Simulation summary

Crystal; System; Method; Remark; ε_∞ (mean)
Ca-doped, O-deficient tetragonal ZrO2 (P42/nmc) with Ca on 6.25% of cation sites and compensating vacancies on 3.12% of O sites; epitaxially strained to the (001) plane of the polar phase at -2% biaxial strain, in its own lowest-energy orientation, single Zr30Ca2O62 SQS; GGA-PBEsol; not checked against measurements; 5.44
La-doped, O-deficient tetragonal ZrO2 (P42/nmc) with La on 12.5% of cation sites and compensating vacancies on 3.12% of O sites; epitaxially strained to the (111) plane of the polar phase at 0% biaxial strain, in its own lowest-energy orientation, single Zr28La4O62 SQS; GGA-PBEsol; "not checked against measurements; the tetragonal cell is distorted, and is tetragonal only on average"; 5.46
vacancy-compensated 12.5 cation% Al-doped HfO2 in the polar Pca21 structure (3.12% of O sites vacant, dopants grouped on neighbouring cation sites); unstrained Hf28Al4O62 supercell; r2SCAN+rVV10; not checked against measurements; 4.51
polar orthorhombic (Pca21) HfO2 with V on 6.25% of the cation sites and N on 3.12% of the anion sites; stress-free, one quasi-random Hf30V2O62N2 cell; DFT-LDA; not checked against measurements; 5.45
Hf0.5Zr0.5O2:(Ba,Ta) in the polar Pca2₁ phase, on 6.25% and 12.5% of cation sites respectively; zero stress, one Hf13Zr13Ta4Ba2O64 special quasirandom structure (SQS); r2SCAN+rVV10; not checked against measurements; 4.99
tetragonal (P42/nmc) ZrO2 doped with 9.38 at.% Ce (cation basis); zero stress, one Zr29Ce3O64 special quasirandom structure (SQS); HSE06 hybrid DFT; not checked against measurements; 4.83
tetragonal (P42/nmc) Hf0.5Zr0.5O2 co-doped with Al on 6.25% and Ge on 3.12% of the cation sites, with compensating vacancies on 1.56% of the O sites; zero stress, one Zr15Hf14Al2GeO63 special quasirandom structure (SQS); GGA-PBEsol; "not checked against measurements; the tetragonal cell is distorted, and is tetragonal only on average"; 5.17
tetragonal (P42/nmc) ZrO2 with Sn on 3.12% of the cation sites; stress-free, one quasi-random Zr31SnO64 cell; DFT-LDA; not checked against measurements; 5.58
P21/c-phase ZrO2 with 6.25% of the cation sites taken by La and 3.12% of the anion sites taken by F; zero stress, one Zr30La2O62F2 special quasirandom structure (SQS); r2SCAN+rVV10; not checked against measurements; 4.80
tetragonal (P42/nmc) HfO2 with Gd on 3.12% of the cation sites and Ta on 3.12% of the cation sites; stress-free, one quasi-random Hf30GdTaO64 cell; r2SCAN meta-GGA; "not checked against measurements; the tetragonal cell is distorted, and is tetragonal only on average; the cell is held, and may deform if free"; 4.73
Ba-doped, O-deficient tetragonal ZrO2 (P42/nmc) with Ba on 3.12% of cation sites and compensating vacancies on 1.56% of O sites; epitaxially strained to the (001) plane of the polar phase at -2% biaxial strain, in its own lowest-energy orientation, single Zr31BaO63 SQS; DFT-LDA; not checked against measurements; 5.54
12.5 cat.% Y-doped tetragonal (P42/nmc) ZrO2 with charge-compensating vacancies on 3.12% of the oxygen sites and the dopants filling consecutive cation planes perpendicular to the c axis of the polar phase; unstrained Zr28Y4O62 supercell; r2SCAN+rVV10; "the tetragonal cell is distorted, and is tetragonal only on average; the cell is held, and may deform if free; the atoms moved further after the cell was relaxed, which leaves some stress"; 4.93